First-principles data

corundum-type Mg4Nb2O9, V_{Nb} (q = 0) center, Nb-rich regime by r2SCAN meta-GGA => defect formation enthalpy ΔHf 15.32 eV